DFT-r2SCAN run on amorphous InGaZnO4 of low density (5.24 g/cm³), O atom (bonded to 3 In and 1 Ga; 2.85 Å from the defect) at an O vacancy holding two H (charge 0; as two H on metals; the missing O was bonded to 2 Ga and 1 Zn; nearest metals Ga at 1.9 Å, Zn at 2.1 Å, Ga at 2.2 Å, In at 3.4 Å and Ga at 3.7 Å) (remark: not checked against measurements; a learned potential made the glass; with the core hole its sign may differ) finished: ΔE_B(O 1s, initial state) with respect to the pristine-film O average = 0.32 eV, initial-state ΔBE(O 1s) vs. the same atom without the defect = -0.03 eV